First-principles data

We ran r2SCAN on Ni solute at the hcp Ru Σ7 (0001) twist grain boundary (areal solute density 1/1.33 nm⁻²) (remark: not checked against measurements) and found that its free-surface segregation energy, ΔE_seg^FS, relative to substitutional solute in bulk Ru, for the lowest-energy site on either fracture surface (negative = segregation favored) is -0.39 eV. We ran r2SCAN on Ag at the coincidence-lattice interface of Ru(0001) on Ti(0001) (one solute atom per 1.01 nm², with Ti strained 2.2% and 2.2% to fit a 16:13 surface-cell match at 13.9° rotation) (remark: not checked against measurements; an idealized interface, with no sites tried inside the Ti; a lower structure may exist; the conductor would break within itself first) and found that its free-surface segregation energy of a substitutional solute in ruthenium, segregated to the Ru fracture surface (negative if bound) is -1.92 eV.